Computed values

We ran rev-vdW-DF2 on MoF6 on B-precovered Mo(110) (23.2 B/nm²) (lateral cell area: 1.12 nm²) and found that its shortest bond from adsorbate F to surface B is 1.42 Å and its longest Mo-F bond length within the adsorbate is 2.27 Å.